Computed values

AsTeCl (P-3m1) was studied in r²SCAN with spin-orbit coupling, where its band gap with spin-orbit coupling in r2SCAN equals 1.47 eV.